Simulation summary

When a substitutional Mg impurity at the Zr site next to a substitutional Y impurity at the Zr site (MgZr–YZr) in monoclinic zirconium dioxide (P21/c, #14) (charge 0, spin 1/2, about C1 symmetry, nucleus: Zr with 7 O at 2.06 to 2.32 Å, 2.32 Å from the atom with the most spin) is calculated with r2SCAN on HSE06 geometries (remark: the isotropic part is numerically unsure by about 3 MHz; the isotropic part lacks core polarization; in a test radical the isotropic part was over 25% off the all-electron value), the ⁹¹Zr Fermi contact term A_iso is 4.26 MHz.